Computed values

O vacancy with added 2 H near the interface of SiO2 on the polar faces of 4H-SiC (model 3), 0.8 Å into the a-SiO2 from interface 1, (0001) Si face of 4H-SiC in contact with SiO2; TASK (remark: one site in one model; shallow levels aren't counted); stable charge with the Fermi level at the VBM of 4H-SiC: 2 e; stable charge with the Fermi level at the CBM of 4H-SiC: 0.00 e